r2SCAN+rVV10 run on monoclinic Ba3NiAu (C2/m, no. 12) finished: magnitude of the Ni spin magnetic moment with spin-orbit coupling = 0.27 μ_B
r2SCAN run on monoclinic AsIO5 (Cc, no. 9) finished: me* = 0.76 m0
r2SCAN run on monoclinic Y2RhGeSi (C2/m, no. 12) finished: ⟨V_Bader⟩(Y) = 15.9 Å³, ⟨V_Bader⟩(Rh) = 22.9 Å³, ⟨V_Bader⟩(Ge) = 20.1 Å³, ⟨V_Bader⟩(Si) = 26.5 Å³
r2SCAN+rVV10 run on tetragonal NaPdPSe4 (I4/mcm, no. 140) finished: Na-site Vzz = 0.163 ×10²¹ V/m², EFG asymmetry (Na) = 0.00, abs(CQ) for Na = 0.411 MHz, highest zero-field quadrupole resonance frequency of the Na nuclei = 0.205 MHz, P-site Vzz = -1.13 ×10²¹ V/m², EFG asymmetry (P) = 0.00